DFT results

| Formula | Case | Method | Remark | Distance from the Ru solute to the nearest Si atom [Å] | Minimum Ru-Ru distance from the solute [Å] | Bader charge of the Ru solute [e] | Site volume of the Ru solute from Voronoi tessellation [Å3] |
|---|---|---|---|---|---|---|---|
| Ru substituting for Co at the coincidence interface of Si-terminated CoSi2(111) with Ru(0001) | lowest-energy site, 1 solute atom per 0.86 nm², 7:13 coincidence of surface unit cells, 5.2° in-plane rotation, Ru strained by 2% and 2% | r2SCAN | an idealized interface, with no sites tried inside the Ru | 2.47 | 2.84 | -0.82 | 13.6 |